Calculated properties

r²SCAN predicts that Hf2Rh4Pd2B (I4/mmm) has an average volume of hafnium atoms by Bader partitioning of 12.5 Å^3, an average volume of palladium atoms by Bader partitioning of 16.2 Å^3, an average volume of rhodium atoms by Bader partitioning of 16.7 Å^3 and an average volume of boron atoms by Bader partitioning of 5.6 Å^3.